First-principles data

| compound | space group | case | method | remark | result |
|---|---|---|---|---|---|
| Zr2Ti2Hg intermetallic | Cmmm | - | SOGGA | - | N(E) within ~0.2 eV of EF 1.135 states/eV per atom |
| barium iron tantalate | P4/mmm | (001) in-plane biaxial strain of +0.8% | r2SCAN+rVV10 | not the ground state | N(E) within ~0.2 eV of EF 0.141 states/eV per atom; spin polarization near EF -68.82 %; max. atomic spin moment ms 4.025 μB |
| scandium platinum boride Sc2Pt6B | Fm-3m | - | LDA | doubtful: the average over energy may be far from the value at the Fermi level itself, and can even change the other way | N(E) within ~0.2 eV of EF 0.740 states/eV per atom |
| MgScAu intermetallic | P-62m | - | LDA (VWN) | - | N(E) within ~0.2 eV of EF 0.929 states/eV per atom |
| silver palladium indium antimonide Ag3Pd3InSb | Imm2 | (010) in-plane biaxial strain of -2.4% | r2SCAN | - | N(E) within ~0.2 eV of EF 0.364 states/eV per atom; E(ε) − E(0) 12.54 meV atom⁻¹; mean in-plane stress σ∥ (positive = tensile) -4.866 GPa |
| Fe2Pt3Pd2 intermetallic | C2/m | in the Fe2Pt3Ni2 lattice | optPBE-vdW | - | N(E) within ~0.2 eV of EF 0.993 states/eV per atom; spin polarization near EF -14.44 %; max. atomic spin moment ms 2.777 μB |
| MgSnAs2 | Cm | - | HSEsol | - | N(E) within ~0.2 eV of EF 0.032 states/eV per atom |
| NiMo7 intermetallic | P4/mmm | in the TiMo7 lattice | MS0 | - | N(E) within ~0.2 eV of EF 0.725 states/eV per atom |